Calculated properties

Q: What does r2SCAN meta-GGA give for Hf3Ta2AlC2 (Cm)?
A: The DOS within ~0.4 eV of EF is 0.507 states/eV per atom.

Task: estimate the DFT (PBEsol) result for Si substituting for Sn in Rh2In2Sn (P4/mbm) (1 in 6).
Answer: DOS within ~0.4 eV of EF 0.448 states/eV per atom

Task: estimate the TM result for orthorhombic nickel monosilicide (Pmmn, No. 59).
Answer: DOS within ~0.4 eV of EF 0.270 states/eV per atom

Q: What does HSE06+D3(BJ) give for trigonal ordered HfTaS2.5Se1.5 (P3m1, No. 156)?
A: The DOS within ~0.4 eV of EF is 0.282 states/eV per atom.